Compound & Space group & System & Theory & Remark & Static relative permittivity & experimental value \\
\hline
cubic BeZn$_3$S$_4$ & #215 & - & r2SCAN+D4 & - & 8.2 & - \\
tetragonal Sr$_2$GaNbO$_6$ & #87 & - & DFT-PBEsol & - & 31.1 & - \\
monoclinic BaGaTaO$_5$ & #15 & - & DFT-PBEsol & - & 22.3 & - \\
monoclinic CsHS & #11 & - & r2SCAN+D3(BJ)-ATM & - & 6.4 & - \\
Cs2NaAlH6 & Fm-3m & - & DFT (r2SCAN) & - & 9.0 & - \\
rhombohedral ordered Ga$_{0.8}$Al$_{0.2}$P$_{0.6}$As$_{0.4}$ & #160 & +1.5% biaxial strain in the (10-10) plane & DFT-PBEsol & doubtful & 13.5 & - \\
YScO3 & R3c & - & DFT-PBEsol & - & 18.6 & YScO3 (amorphous): static permittivity = 17 (film) \\
TaIrGe & F-43m & +2% biaxial strain in the (110) plane & DFT-PBEsol & - & 26.7 & - \\